* 2D heterostructure MgI2/MoSeS: r²SCAN+rVV10 with HSE06 band edges Ec(top layer) - Ec(bottom layer) 1.83 eV
* film of rhombohedral Bi (0001) on orthorhombic BaMgF4 (010): r²SCAN+rVV10 with HSE06 band edges (remark: this method failed a lab check: a barrier's change between two metals on one substrate) n-type Schottky barrier 3.68 eV, p-type Schottky barrier 5.79 eV
* cubic AuZnAl in F-43m, #216: DFT (r2SCAN) magnetization M 0.00 μB per atom
* interface between Ca2La2O5 and 4H-SiC: DFT (r2SCAN) (remark: a learned potential made the glass) dielectric film density 4.47 g/cc, ε∞ of the gate dielectric 3.62
* hexagonal perovskite Ba5Nb4O15: DFT (r2SCAN) enthalpy of formation -3.21 eV atom⁻¹
* interface between TaN0.45O1.82 and 4H-SiC: r²SCAN with hybrid band edges (remark: a learned potential made the glass) Ev(semiconductor) - Ev(insulator) 1.09 eV
* Pm-3m SrTiO3(100) on C2/c Y2MoO6(100): r²SCAN+rVV10 interface separation energy 1.41 J/m^2, shortest distance across the interface 1.98 angstrom, interface dipole 0.128 eV
* hexagonal MgMoN2 (0001) on top of tetragonal CuInSe2 (103), coincidence cell 2: r²SCAN+rVV10 with HSE06 band edges Ev(film) - Ev(substrate) 0.460 eV, Ec(film) - Ec(substrate) 0.997 eV
* tetragonal Si3Ge (112) [diamond structure (110)] on top of orthorhombic Sr2Ta2O7 (010): r²SCAN+rVV10 with HSE06 band edges Ev(film) - Ev(substrate) 3.68 eV, Ec(film) - Ec(substrate) 0.149 eV
* amorphous Al0.9Ho0.1O0.91N0.39 on GaN: r²SCAN with hybrid band edges (remark: a learned potential made the glass; 4f levels left out) Ev(semiconductor) - Ev(insulator) 0.222 eV
* tetragonal In (001) on top of orthorhombic MoP2 (010): r²SCAN+rVV10 interface separation energy 1.30 J/m^2, shortest distance across the interface 2.76 angstrom, contact potential difference -1.01 eV
* cubic BeSe (110) on top of cubic Gd2O3 (110): r²SCAN+rVV10 interface separation energy 1.96 J/m^2, shortest distance across the interface 1.52 angstrom, interface dipole 3.06 eV
* interface of Pb0.5Ba0.5HfO3 with BaSnO3, pseudomorphic on BaSnO3(001): a dielectric-dependent hybrid + SOC (remark: this method failed a lab check: barrier for electrons) Ec(second layer) - Ec(first layer) -2.32 eV
* orthorhombic Au2O3 (100) on top of tetragonal ZrSiO4 (100): r²SCAN+rVV10 interface separation energy 0.653 J/m^2, shortest distance across the interface 2.01 angstrom, interface dipole 0.0638 eV
* Fm-3m Cu(111) on Fm-3m KCl(100): r²SCAN+rVV10 shortest distance across the interface 2.74 angstrom, interface dipole 1.73 eV
* cubic PtIn2 (111) on top of cubic Au (111): r²SCAN+rVV10 interface separation energy 1.87 J/m^2, shortest distance across the interface 2.61 angstrom, contact potential difference -1.00 eV
* Fm-3m Al(111) on Pnma BaCu2Se2(001): r²SCAN+rVV10 shortest distance across the interface 2.38 angstrom, interface dipole -1.10 eV
* cubic ZrIr3 (100) on top of cubic TiC (100): r²SCAN+rVV10 interface separation energy 3.90 J/m^2, shortest distance across the interface 2.05 angstrom, contact potential difference 0.497 eV
* interface between GeO2 and GaN: r²SCAN with hybrid band edges (remark: a learned potential made the glass; this method failed a lab check: barrier for electrons) Ec(insulator) - Ec(semiconductor) 1.08 eV
* monolayer MoTe2 supported on Fe (110): r²SCAN+rVV10 unrelaxed W_sep 1.46 J/m^2, equilibrium interlayer distance deq 2.46 angstrom, contact work function 5.00 eV, VL shift on addition of the two-dimensional layer -0.670 eV
* hexagonal LaGa2 (10-12) on top of cubic TiC (100): r²SCAN+rVV10 interface separation energy 2.23 J/m^2, shortest distance across the interface 2.00 angstrom, contact potential difference -0.583 eV
* cubic ZnS (110) on top of SiO2 (110) (I-42d): r²SCAN+rVV10 shortest distance across the interface 1.87 angstrom
* hexagonal WC (11-20) on top of rhombohedral Fe2O3 (01-12): r²SCAN+rVV10 shortest distance across the interface 1.96 angstrom, interface dipole 0.222 eV
* monoclinic Mn2Fe3Ga3 in Cm, #8: DFT (r2SCAN) shear modulus μ 46 GPa, Young modulus 123 GPa
* cubic GaSb (110) on top of cubic AlSb (110): r²SCAN+rVV10 with HSE06 band edges Ev(film) - Ev(substrate) 0.520 eV, Ec(film) - Ec(substrate) -0.420 eV; vs experimental value: the interface of GaSb with AlSb: valence band offset 0.4 eV (in size), conduction band offset 0.51 eV (in size, (100) face, AlSb on GaSb(100), photoemission)
* I4/mcm Fe2B(101) on P63/mmc V2AlC(0001): r²SCAN+rVV10 interface separation energy 5.14 J/m^2, shortest distance across the interface 2.23 angstrom, contact potential difference -0.693 eV
* tetragonal MgZrGa2 in P4/mmm, #123: DFT (r2SCAN) incompressibility 93 GPa
* cubic TlCl (110) on top of cubic Si (110), coincidence cell 2: r²SCAN+rVV10 with HSE06 band edges Ev(film) - Ev(substrate) -1.35 eV, Ec(film) - Ec(substrate) -0.202 eV
* cubic SiC2N4 (100) on top of tetragonal Ba2ZrO4 (001): r²SCAN+rVV10 with HSE06 band edges Ev(film) - Ev(substrate) -0.384 eV, Ec(film) - Ec(substrate) 0.569 eV
* ZrSe2 on BiClTe: HSE06 with r²SCAN's spin-orbit shift computed Eg(bottom layer) 1.54 eV, computed Eg(top layer) 1.08 eV
* orthorhombic PuGaSb2 in C2221, #20: DFT (r2SCAN) mass of Mg taken up in step 1 relative to initial sample mass 8.3 %
* Ti3Pt gate electrode on Al2O3: DFT (r2SCAN) (remark: a learned potential made the glass; this method failed a lab check: effective work function on HfO₂) effective metal work function 3.80 eV